Computed values

- YMg2CBi (P4/mmm): r2SCAN PDOS(E_F) of yttrium 4d orbitals per eV per atom of Y 0.14, PDOS(E_F) of carbon 2p orbitals per eV per atom of C 0.17, PDOS(E_F) of bismuth 6s orbitals per eV per atom of Bi 0.003, PDOS(E_F) of bismuth 6p orbitals per eV per atom of Bi 0.11
- BiAgPd14 (P4/mmm): r2SCAN main component V_zz of the EFG tensor at Ag -0.37 ×10²¹ V/m², asymmetry parameter η of the Ag EFG tensor 0.00, main component V_zz of the EFG tensor at Bi -2.96 ×10²¹ V/m², asymmetry parameter η of the Bi EFG tensor 0.00, absolute value of eQV_zz/h at the bismuth nucleus 30.2 MHz, max. NQR freq. (Bi) 5.03 MHz
- C14H19NO4 (P-1): r2SCAN+rVV10 average QTAIM charge of C 0.20 e, average QTAIM charge of H 0.05 e, average QTAIM charge of O -0.90 e, average QTAIM charge of N -0.14 e
- Ca2Zn3Al (P63/mmc): r2SCAN mean atomic volume 19.9 Å³ per atom
- VTi2Te6 (C2/m): r2SCAN+rVV10 absolute value of eQV_zz/h at the vanadium nucleus 4.77 MHz, max. NQR freq. (V) 0.936 MHz
- MoPbNaF6 (P-31c): r2SCAN+U main component V_zz of the EFG tensor at Na 0.45 ×10²¹ V/m², asymmetry parameter η of the Na EFG tensor 0.00, absolute value of eQV_zz/h at the sodium nucleus 1.13 MHz, max. NQR freq. (Na) 0.565 MHz, main component V_zz of the EFG tensor at Pb -0.90 ×10²¹ V/m², asymmetry parameter η of the Pb EFG tensor 0.00
- C20H14F4O4 (P-1): r2SCAN+rVV10 average QTAIM charge of C 0.31 e, average QTAIM charge of H 0.10 e, average QTAIM charge of O -1.18 e, average QTAIM charge of F -0.69 e
- Ir4CaAs12 (Im-3): r2SCAN average QTAIM charge of Ca 1.44 e, average QTAIM charge of Ir -0.31 e, average QTAIM charge of As -0.02 e
- HgSrLi2F8 (P-1): r2SCAN E_f -2.50 eV per atom
- NpKI6 (C2/m): r2SCAN+rVV10 m_e* 2.70 m_e
- In2SeS2 (P-3m1): r2SCAN+rVV10 E_f -0.70 eV per atom
- NiAs-type NbS: r2SCAN reflectivity at 450 nm 60 %, reflectivity at 550 nm 59 %, reflectivity at 633 nm 60 %, reflectivity at 650 nm 60 %
- Cr2ScAgO8 (I-4m2): r2SCAN shifted to the HSE06 gap refractive index in the long-wavelength limit 2.48, optical dielectric constant 6.13, RI at 589 nm 2.82, optical anisotropy Δn in the long-wavelength limit 0.098, optical birefringence at 589 nm 0.074, direct-transition absorption onset at α = 1 × 10⁴ cm⁻¹ 2.20 eV
- C12H18N4 (P21/c): r2SCAN+rVV10 shifted to the HSE06 gap refractive index in the long-wavelength limit 1.75, optical dielectric constant 3.05, RI at 589 nm 1.80, optical anisotropy Δn in the long-wavelength limit 0.146, optical birefringence at 589 nm 0.175, Abbe number 18
- OsPaCrO6 (P-31c): HSE06 computed min. direct gap 1.29 eV
- HgNaCsF6 (P312): r2SCAN shifted to the HSE06 gap n_⊥c (λ = 589 nm) 1.74, real part of the refractive index for E ∥ c at 589 nm 1.73
- C17H11BCl2F2N2O2 (P-1): r2SCAN+rVV10 shifted to the HSE06 gap refractive index in the long-wavelength limit 1.99, optical dielectric constant 3.94, RI at 589 nm 2.63, optical anisotropy Δn in the long-wavelength limit 0.635, optical birefringence at 589 nm 1.967, direct-transition absorption onset at α = 1 × 10⁴ cm⁻¹ 2.23 eV
- PbTlKSe2 (C2/m): r2SCAN+rVV10 m_e* (DOS) 0.89 m_e, effective density of states in the conduction band at 300 K 2.1e+19 cm^-3, energy separation between the two lowest conduction bands 0.34 eV, hole eff. mass 0.93 m_e, valence-band density-of-states effective mass 2.3 m_e, hole effective density of states (Nv) at 300 K 8.8e+19 cm^-3
- FeHgHF6 (P1): HSE06 computed min. direct gap 4.68 eV, computed E_g (with SOC) 4.38 eV
- Bi3Al2Rb3 (Cmcm): r2SCAN+rVV10 shifted to the HSE06 gap refractive index in the long-wavelength limit 3.13, optical dielectric constant 9.81, RI at 589 nm 4.13, optical anisotropy Δn in the long-wavelength limit 0.798, optical birefringence at 589 nm 1.785, direct-transition absorption onset at α = 1 × 10⁴ cm⁻¹ 0.88 eV
- FeV2B2 (P4/mbm): r2SCAN bulk modulus 262 GPa
- ordered PbBr0.5Cl1.5 (P3m1): r2SCAN+rVV10 ΔE(VB1–VB2) 0.00 eV
- LaCu2Al4Si (Pmm2): r2SCAN main component V_zz of the EFG tensor at La 9.50 ×10²¹ V/m², asymmetry parameter η of the La EFG tensor 0.40, absolute value of eQV_zz/h at the lanthanum nucleus 47.3 MHz, max. NQR freq. (La) 9.98 MHz, main component V_zz of the EFG tensor at Si -1.40 ×10²¹ V/m², asymmetry parameter η of the Si EFG tensor 0.78
- GaSc3N (Pm-3m): r2SCAN n(N 2p) per atom summed over filled states 4.2, barycentre of the filled part of the N 2p band referenced to the Fermi energy -4.65 eV